DFT results

polar orthorhombic (Pca21) HfO2 with Sc on 6.25% of the cation sites and compensating vacancies on 1.56% of the O sites, (001) film at -2% biaxial strain, one quasi-random Hf30Sc2O63 cell, uniform polarization reversal through the tetragonal structure; LDA (remark: not checked against measurements); energy barrier for polarization reversal: 57.7 meV per formula unit; energy difference between the reversed and initial states at fixed dopant positions: 5.9 meV per formula unit; half of the polarisation reversal 2P_s along the c-axis: 57.9 μC cm⁻²
layer-ordered lanthanum-substituted HfO$_2$ in the polar oIII phase (Pca2_1, 12.5 cat.% dopant filling consecutive cation planes in turn normal to a, compensated by V_O on 3.12% of the O sublattice), stress-free Hf$_{28}$La$_4$O$_{62}$ supercell, uniform polarization switching with interchange of the polar and nonpolar layers; r²SCAN (remark: not checked against measurements); energy barrier for polarization reversal: 70.7 meV per formula unit; energy difference between the reversed and initial states at fixed dopant positions: 45.9 meV per formula unit; half of the polarisation reversal 2P_s along the c-axis: 42.4 μC cm⁻²
Pca2₁ ZrO$_2$ with 6.25% La on cation sites, compensated by vacancies on 1.56% of O sites, film orientation (001), biaxial strain -3%, one Zr$_{30}$La$_2$O$_{63}$ SQS, switching path: uniform, polar ↔ spacer layer swap; HSE06 on r²SCAN+rVV10 geometries (remark: not checked against measurements); energy barrier for polarization reversal: 45.5 meV per formula unit
polar Pca2₁ phase of HfO$_2$ with 6.25 cat.% Al and 6.25 cat.% Ta, film orientation (001), biaxial strain 0%, one Hf$_{28}$Al$_2$Ta$_2$O$_{64}$ SQS, switching path: uniform, via Pbcm, oxygen through the cation planes; LDA (remark: not checked against measurements); energy barrier for polarization reversal: 157.6 meV per formula unit; energy difference between the reversed and initial states at fixed dopant positions: 2.3 meV per formula unit; half of the polarisation reversal 2P_s along the c-axis: 72.5 μC cm⁻²
wurtzite AlN alloyed with B and Y at 8.33% and 8.33% of the cation sites, respectively, stress-free, single Al$_{40}$B$_4$Y$_4$N$_{48}$ special quasirandom structure, lowest-barrier path found without constraints for polarization reversal in 48 formula units; r²SCAN+rVV10 (remark: not checked against measurements); energy barrier for polarization reversal: 71.9 meV per formula unit
wurtzite AlN with Y on 8.33% of the cation sites, (0001) film at +2% biaxial strain, one quasi-random Al44Y4N48 cell, uniform polarization reversal through the layered hexagonal structure; HSE06 on r²SCAN+rVV10 geometries (remark: not checked against measurements); energy barrier for polarization reversal: 266.0 meV per formula unit
wurtzite AlN alloyed with In and La at 8.33% and 8.33% of the cation sites, respectively, stress-free, single Al$_{40}$In$_4$La$_4$N$_{48}$ special quasirandom structure, lowest-barrier path found without constraints for polarization reversal in 48 formula units; GGA-PBEsol (remark: not checked against measurements); energy barrier for polarization reversal: 70.7 meV per formula unit
Pca2₁ Hf$_{0.25}$Zr$_{0.75}$O$_2$ with 6.25% Ca on cation sites, compensated by vacancies on 3.12% of O sites, stress-free, single Zr$_{23}$Hf$_7$Ca$_2$O$_{62}$ special quasirandom structure, lowest-barrier path found without constraints for polarization reversal in 32 formula units; LDA (remark: not checked against measurements); energy barrier for polarization reversal: 27.0 meV per formula unit